DFT-r2SCAN run on F_O in a-InGaZnO4 (cooling rate 270 K/ps), site: O, original first shell: 3 Zn at 1.89/1.95/2.10 Å + 1 In at 2.17 Å (remark: a learned potential made the glass; not checked against measurements; one site in one model) finished: Fermi level, counted upwards from the conduction band minimum, at which the ion takes two electrons and parts into a neutral O vacancy and a distant ion (charge +1) = 0.54 eV